Calculated properties

| crystal | symmetry | system | functional | remark | result |
|---|---|---|---|---|---|
| YNiGe2 | Cmcm | (001) facet, slab thickness = 8.3 Å | DFT-LDA | doubtful: it includes the strain energy of another functional's geometry | surface energy 1.4 J/m² |
| As2Te5 | C2/m | neutral Te self-interstitial, supercell of 35 atoms | DFT-LDA | - | near-Fermi-level density of states (DOS, window half-width ≈ 0.4 eV) 0.323 states/eV per atom |
| Ba2Ga3Si | P-6m2 | Sb substituting for Si, on 1 of 4 sublattice sites | optB88-vdW | - | near-Fermi-level density of states (DOS, window half-width ≈ 0.4 eV) 0.509 states/eV per atom |
| AgAuInBSe4 | I-4 | - | LAK | doubtful: it includes the strain energy of another functional's geometry | formation energy per atom -0.3 eV per atom |
| VMo4GeSi2 | I4/mcm | (101) facet, slab thickness = 10.8 Å | HSE06 hybrid DFT | doubtful: it includes the strain energy of another functional's geometry | surface energy 2.4 J/m² |
| MgSnC2O6 | R-3 | neutral Sn vacancy, supercell of 40 atoms | DSH | - | calculated maximum bandgap in the neighbourhood of the Fermi energy 4.908 eV; calculated occupied-unoccupied gap 4.908 eV |
| YNbN2 | P63/mmc | - | DFT-LDA | - | near-Fermi-level density of states (DOS, window half-width ≈ 0.2 eV) 0.015 states/eV per atom |
| YAu2Ga2 | I4/mmm | (100) surface, 4.0 Å film | r2SCAN+SOC | - | work function φ 4.5 eV |
| LaYBi2 | R-3m | - | PET-OMat-S (machine-learned potential) | - | average volume per atom 34 Å^3/atom |
| beta-RbCrCl3 | C2/m | (100) facet, slab thickness = 12.0 Å | r2SCAN meta-GGA | not the ground state | EA 2.8 eV |
| MgHf2Pd9 | P4/mmm | Zn substituting for Pd (site 2 of 4), 1 in 18 | r2SCAN meta-GGA | - | substitution energy 0.3 eV |
| Ga2AlN3 | P31m | neutral Al self-interstitial, 36-atom cell, chemical potentials of the pure elements | r2SCAN+D3(BJ)-ATM | doubtful: it includes the strain energy of another functional's geometry | E_form 8.6 eV |
| 6R-TaSe2 | - | N substituting for Se (site 3 of 4), on 1 of 16 sublattice sites | vdW-DF2 | - | near-Fermi-level density of states (DOS, window half-width ≈ 0.4 eV) 0.554 states/eV per atom |
| Sn4S5SeTe2 | Pm | - | r2SCAN+D3(BJ) | - | lattice parameter a 6.541 Å; length of lattice vector b 3.777 Å; c 12.46 Å |
| Pt2CuAl | I4/mmm | (100) surface, 4.0 Å film | HSE06 hybrid DFT | - | calculated electronic band gap 0.0 eV |
| ordered K0.5Rb1.5GeI4 | Amm2 | - | PET-MAD-S 1.6+D3(BJ) (machine-learned potential) | - | average volume per atom 43 Å^3/atom |